Computed values

crystal, system, theory, remark, average static permittivity ⟨εs⟩, static relative permittivity along the a axis, b-axis static k value, static dielectric constant along c
"(In, Ta) co-doped anatase TiO2 (2 In_Ti + 2 Ta_Ti in 8 f.u.)", "lowest arrangement found, stress-free, space group P-1, the ideal anatase cell's axes a ≤ b, single domain at 0 K and fixed strain", DFT (LDA), the same calculation in r2SCAN+rVV10 missed its lab check, 39.4, 58.2, 43.2, 16.7